Computed values

r2SCAN run on CuIn2PS2 [I-4m2], at T = 300 K finished: lattice heat conductivity = 8.0 W/m·K, isotope-pure lattice thermal conductivity (LTC) = 8.1 W/m·K, lattice thermal conductivity including grain-boundary scattering (100 nm grains) = 3.6 W/m·K, lattice thermal diffusivity = 4.8 mm²/s, isochoric heat capacity Cv = 1.67 MJ/(m³ K), anharmonic phonon line width in % of frequency (heat-capacity-weighted average) = 1.9
r2SCAN+rVV10 run on CaBi2S4 [Pnma], at T = 300 K finished: lattice heat conductivity = 1.5 W/m·K, isotope-pure lattice thermal conductivity (LTC) = 1.5 W/m·K, lattice thermal conductivity including grain-boundary scattering (100 nm grains) = 1.2 W/m·K, lattice thermal diffusivity = 0.98 mm²/s, isochoric heat capacity Cv = 1.56 MJ/(m³ K), anharmonic phonon line width in % of frequency (heat-capacity-weighted average) = 4.1
r2SCAN+U run on AgZnFeF6 [P-31c], at T = 300 K finished: lattice thermal conductivity (κ_l) along [100] = 1.9 W/m·K, lattice thermal conductivity along the b axis = 1.9 W/m·K, κ_lat (c axis) = 0.98 W/m·K
r2SCAN+rVV10 run on Cs3Fe2S4 [Pnma], at T = 300 K finished: lattice heat conductivity = 0.58 W/m·K, isotope-pure lattice thermal conductivity (LTC) = 0.59 W/m·K, lattice thermal conductivity including grain-boundary scattering (100 nm grains) = 0.52 W/m·K, lattice thermal diffusivity = 0.44 mm²/s, isochoric heat capacity Cv = 1.31 MJ/(m³ K), anharmonic phonon line width in % of frequency (heat-capacity-weighted average) = 3.3
r2SCAN run on ZnGaAlS4 [I-4], at T = 300 K finished: lattice thermal conductivity (κ_l) along [100] = 12 W/m·K, lattice thermal conductivity along the b axis = 12 W/m·K, κ_lat (c axis) = 16 W/m·K
r2SCAN run on Ga2GeO5 [Cmcm], at T = 300 K finished: lattice heat conductivity = 4.4 W/m·K, isotope-pure lattice thermal conductivity (LTC) = 4.4 W/m·K, lattice thermal conductivity including grain-boundary scattering (100 nm grains) = 3.3 W/m·K, lattice thermal diffusivity = 1.5 mm²/s, isochoric heat capacity Cv = 2.82 MJ/(m³ K), anharmonic phonon line width in % of frequency (heat-capacity-weighted average) = 5.8
r2SCAN+U run on LiMnO(AsO4) [P-1], at T = 600 K finished: lattice thermal conductivity (κ_l) along [100] = 3.3 W/m·K, lattice thermal conductivity along the b axis = 3.6 W/m·K, κ_lat (c axis) = 3.9 W/m·K
r2SCAN+rVV10 run on monoclinic indium(II) selenide [C2/m], at T = 600 K finished: lattice thermal conductivity (κ_l) along [100] = 3.6 W/m·K, lattice thermal conductivity along the b axis = 2.6 W/m·K, κ_lat (c axis) = 1.2 W/m·K
r2SCAN run on InGaO2 [R-3m], at 300 K (remark: metallic, and in good metals electrons carry most of the heat; the lattice part leaves out scattering by electrons, so may be too high) finished: lattice thermal conductivity (κ_l) along [100] = 21 W/m·K, lattice thermal conductivity along the b axis = 21 W/m·K, κ_lat (c axis) = 13 W/m·K
r2SCAN+rVV10 run on GaSe2 [P-1], at T = 300 K finished: lattice thermal conductivity (κ_l) along [100] = 6.9 W/m·K, lattice thermal conductivity along the b axis = 1.0 W/m·K, κ_lat (c axis) = 4.3 W/m·K
r2SCAN run on BeCdGe2P4 [I-4], at 300 K finished: lattice heat conductivity = 20 W/m·K, isotope-pure lattice thermal conductivity (LTC) = 22 W/m·K, lattice thermal conductivity including grain-boundary scattering (100 nm grains) = 6.1 W/m·K, lattice thermal diffusivity = 11 mm²/s, isochoric heat capacity Cv = 1.77 MJ/(m³ K), anharmonic phonon line width in % of frequency (heat-capacity-weighted average) = 0.48
r2SCAN run on Ba7Cl2F12 [P-6], at 300 K finished: lattice thermal conductivity (κ_l) along [100] = 1.0 W/m·K, lattice thermal conductivity along the b axis = 1.0 W/m·K, κ_lat (c axis) = 1.2 W/m·K